Gd4N3Br3 (C2/m)
functional: r2SCAN+rVV10
theoretical density: 6.93 g/cm³
cohesive energy: 5.46 eV atom⁻¹

PdKO (Cmme)
functional: vdW-DF3-opt2
ΔEf: -0.78 eV atom⁻¹

RbLuSn (P4/nmm)
functional: r2SCAN
cell volume per atom: 39.5 Å³ per atom

rutile-type RuO₂
functional: r2SCAN
current spin polarization P (maximized over direction): 2 %
maximum altermagnetic spin splitting: 0.70 eV
mean altermagnetic band splitting: 0.141 eV
E(lowest non-altermagnetic order) − E(lowest altermagnetic order): 24.4 meV per magnetic atom

Mg3NiO4 (C2/c)
functional: r2SCAN+U
theoretical density: 4.39 g/cm³
energy relative to the most stable decomposition products: 7 meV atom⁻¹

BaMgO₄H₄ (P4/nmm)
functional: HSE06
calculated energy band gap: 4.27 eV

V₆ScGe₄Si₂ (P6/mmm)
functional: r2SCAN
cell volume per atom: 14.7 Å³ per atom

CrKP₂S₇ (C2)
functional: PBE
maximum local moment m_max: 2.60 Bohr magnetons
μ_0M_s: 0.00 T
energetic preference for ferromagnetism over the lowest-lying alternative ordering: -9 meV per magnetic atom

SnMnO₄ (I4₁md)
functional: r2SCAN+U
net magnetic moment μ: 0.00 μ_B/atom

TbTl₄Te₅ (R3̄m)
functional: r2SCAN+rVV10
cell volume per atom: 33.5 Å³ per atom

FeGeP₂ (I4̄2d)
functional: r2SCAN
cell volume per atom: 19.2 Å³ per atom

MnCaF₅ (C2/c)
functional: r2SCAN
theoretical density: 3.12 g/cm³
energy relative to the most stable decomposition products: 2 meV atom⁻¹
cohesive energy: 4.83 eV atom⁻¹

MgCa₂As₂ (Cmc2₁)
functional: r2SCAN
theoretical density: 3.34 g/cm³
cohesive energy: 3.59 eV atom⁻¹

MnTcO3 (R3c)
functional: r2SCAN+U
theoretical density: 6.03 g/cm³
energy relative to the most stable decomposition products: 3 meV atom⁻¹

BaSr2WO6 (R3)
functional: HSE06
calculated energy band gap: 4.53 eV

Mn₄OSe₃ (R3m)
functional: r2SCAN
cell volume per atom: 22.8 Å³ per atom